First-principles data

ε-InSe [P-6m2], Zr substituting for In (site 1 of 2), 1 in 16 | r²SCAN+D3(BJ) | lattice parameter along the a axis: 4.054 Å | unit cell dimension c: 16.54 Å | average distance from the dopant site to its 4 nearest neighbors: 2.680 Å | ΔV_atom/V_atom: -0.513 %
Fr2Te3(110) surface [Cmc2_1, #36], 6.9-Å-thick slab | HSE12 | ionization potential: 4.53 eV
Mg2NiGa3, (010) thin film, thickness ≈ 8 Å, indices referred to the ordered cell, In substituted for the outermost Mg | PBEsol | mean nearest-neighbour distance: 2.598 Å | height difference Δz between the highest and lowest atoms: 7.785 Å | distance from a substituent to the closest unsubstituted atom of the slab: 3.044 Å
Cu8TiPt2 [Cm, #8] | optPBE-vdW | density of states within about 0.4 eV of the Fermi energy: 0.452 states/eV per atom
ordered InTe0.125S0.25Se0.625 [P3m1, #156], P-for-S substitution (P_S) (site 1 of 2), 1-in-6 replacement | CAM-B3LYP (remark: doubtful) | calculated max. energy gap near EF: 2.322 eV | M_tot per cell: 1 Bohr magnetons | largest on-site spin moment: 0.412 Bohr magnetons
BaGa4O7 [Pmn2_1, #31], Pb-for-Ga substitution (Pb_Ga) (site 2 of 2), 1-in-16 replacement | r2SCAN | substitution energy: 3.79 eV
Co3Si [Fm-3m, #225], Ge-for-Si substitution (Ge_Si), 1-in-8 replacement | HSE06 (remark: doubtful: the cell isn't fully relaxed) | substitution energy: -0.13 eV
AgCuAu2Sn2(010) surface [Cmme, #67], 6.6-Å-thick slab | r2SCAN (remark: doubtful) | density of states within about 0.2 eV of the Fermi energy: 0.289 states/eV per atom
ordered Cd0.25Zn0.75S0.5Te0.5 [Cm, #8], Ag-for-Zn substitution (Ag_Zn) (site 6 of 6), 1-in-12 replacement | PBEsol | calculated max. energy gap near EF: 0.236 eV | calculated gap between the highest occupied and lowest unoccupied levels: 0.000 eV
BiAlO3, (001) thin film, thickness ≈ 10 Å, indices referred to the ordered cell, Y substituted for the outermost Bi | PBEsol | mean nearest-neighbour distance: 1.847 Å | height difference Δz between the highest and lowest atoms: 7.708 Å | distance from a substituent to the closest unsubstituted atom of the slab: 2.105 Å
ordered Hf0.5Ti0.5N [P6_3/mmc, #194], neutral Ti on the Hf site (Ti_Hf), 32-atom supercell | MS1 | density of states within about 0.4 eV of the Fermi energy: 0.173 states/eV per atom
AgBiW2O8 [C2/m], neutral W interstitial, 24-atom cell, from the pure elements | PBEsol | E_f: 3.21 eV
rhombohedral aluminum carbide, vanadium-for-Al substitution (4-fold site), 1-in-36 replacement | PBEsol+DMFT | largest long-lived d-shell local moment in the paramagnetic state: 1.808 Bohr magnetons | maximum instantaneous local moment of a d shell: 2.289 Bohr magnetons
Hf2PtSe4Te2, Sb-for-Te substitution (Sb_Te) (next to 2 Hf and 1 Pt) in a sheet, 1-in-10 replacement | r2SCAN | lattice parameter along the a axis: 3.788 Å | unit-cell parameter b: 19.43 Å | height difference Δz between the highest and lowest atoms: 3.526 Å | average distance from the dopant site to its 3 nearest neighbors: 2.901 Å | relative change in area per atom: -0.850 %
h-tungsten trioxide [P6/mmm, #191], Pt-for-W substitution (Pt_W), 11.1% Pt-doped | PBEsol | M_tot per cell: 2 Bohr magnetons | largest on-site spin moment: 0.473 Bohr magnetons
CeY3S6(010) surface [P2_1/m, #11], 3.9-Å-thick slab | PBEsol+SOC | surface energy γ: 0.57 J m⁻²
CuCNSe [Cmc2_1, #36] | HSE06 | lattice parameter along the a axis: 4.104 Å | unit-cell parameter b: 7.113 Å | unit cell dimension c: 11.22 Å | density: 3.419 g/cm3 | mean nearest-neighbour distance: 1.517 Å | mean nearest-neighbor distance dNN(Se): 1.820 Å
La3ZnN, (11-20) thin film, thickness ≈ 11 Å, indices referred to the ordered cell, Lu substituted for the outermost La | r2SCAN | work function φ: 2.58 eV
ordered SrYAuSe0.5S2.5 [Pm, #6] | SOGGA11 | energy of mixing ΔE_mix (reference states: SrYAuSe3 and SrYAuS3, both in space group P21/m): 11.95 meV atom⁻¹
BiAs3 [R-3m, #166], neutral As vacancy (V_As), 32-atom supercell | HLE17 | density of states within about 0.4 eV of the Fermi energy: 0.217 states/eV per atom
Ta3As [P1, #1] | r2SCAN | lattice parameter along the a axis: 5.121 Å | unit-cell parameter b: 7.748 Å | unit cell dimension c: 7.748 Å
Hf4ZnN2 [P21/m], neutral N interstitial, 28-atom cell, from the pure elements | r²SCAN+D3(BJ) | E_f: -1.66 eV
IrAlO4 [I4_1md, #109] | r2SCAN | volume per atom: 9.7 Å³ per atom
MnCoNi2 [I4/mmm] | N12 | density of states within about 0.2 eV of the Fermi energy: 1.350 states/eV per atom | ⟨vF⟩: 1.988 10⁵ m/s | spin polarisation of the electronic states near the Fermi level: 28.11 % | largest on-site spin moment: 2.581 Bohr magnetons